DFT results

We ran RPBE//r2SCAN+rVV10 on the reaction N-H* + MgCp2 → N-Mg(C5H5)* + CpH (first ligand exchange) on α-cristobalite SiO2(101) surface with 4.9 NH2/nm² (cell area 1.63 nm²) (remark: r2SCAN+rVV10 missed its lab check on barriers; the surface is metastable, as it has a lower form) and found that its highest minimum-to-saddle barrier is 0.86 eV, its E(TS) − E(separated reactants) is 1.22 eV, its reverse activation barrier, highest minimum-to-saddle-point rise is 0.43 eV and its overall energy barrier including desorption (largest rise from any state to a subsequent one) is 1.22 eV.